According to r2SCAN+D3(BJ)-ATM, the neutral Cu self-interstitial (Cu$_{\mathrm{i}}$) in ZrCuGa (P$\bar{6}$m2) (36-atom cell) has an electronic DOS in a window of about ±0.4 eV centered on the Fermi energy of 0.396 states/eV per atom.
At the HSE06 level, Nb$_{4}$GeC$_{2}$Sb (P$\bar{6}$m2) shows an electronic DOS in a window of about ±0.4 eV centered on the Fermi energy of 0.368 states/eV per atom.
According to PBEsol, Pd$_{5}$Ni (C2/m) has a net spin moment of 0.43 μ_B/atom.
At the HSE12 level, Zn substituting for Ni (next to 4 B, 4 Fe and 7 Ni) in FeNi3B2 (C2) (16.7% Zn) shows an electronic DOS in a window of about ±0.4 eV centered on the Fermi energy of 0.210 states/eV per atom, a spin polarization around the Fermi energy of -10.57 %, a net spin magnetisation per cell of 5.306 Bohr magnetons and a largest local spin magnetic moment μ$_{spin}$ of 2.994 Bohr magnetons.